compound & case & functional & remark & result \\
\hline
pristine W(110) & reaction Hf(NMe2)4 → C8H23HfN4* + H* (by C-H scission; Hf(NMe2)4 = tetrakis(dimethylamido)hafnium) at a full inhibitor layer of FC6H4NH2 (bound by FC6H4NH2 → C6H5NF* + ½ H2; 2.7 per nm²), simulation cell cross-section 1.48 nm² & rev-vdW-DF2//r2SCAN+rVV10 & not checked against measurements; other bonds change too & apparent activation energy relative to the separated reactants -1.28 eV; change in transition-state energy due to the inhibitor (inhibited − uninhibited, most favorable site on each) 1.76 eV \\
amorphous HfO2 with 6.7×10¹⁴ OH/cm² & reaction O-H* + Hf(NEtMe)4 → O-Hf(NEtMe)3* + HNEtMe (Hf(NEtMe)4 = tetrakis(ethylmethylamido)hafnium), simulation cell cross-section 1.19 nm² & ωB97M-V//r2SCAN+rVV10 & r2SCAN+rVV10 missed its lab check on barriers; one patch of a glass that a learned potential made & apparent activation energy relative to the separated reactants -2.25 eV \\